PET-OMat-S (machine-learned potential) gives the (100) surface of tetragonal Pb4SnSe5 (space group #139) (slab thickness = 6.4 Å) a surface energy of 0.46 J/m2. HSE06@PBE gives a two-dimensional (2D) nanosheet of rhombohedral InSbSTe2 (space group #160) (2 ML) (remark: doubtful) an electron affinity of 4.76 eV. HSE06 predicts that tetragonal K2ReI4Cl2 (space group #139) (remark: doubtful: it includes the strain energy of another functional's geometry) has an energy of mixing from K2ReI6 and K2ReCl6 in the Fm-3m structure of 7.968 meV/atom. PET-OMAD-S+D3(BJ) (machine-learned potential) predicts that trigonal TiSiC2 (space group #156) has a formation energy of -0.11 eV/atom.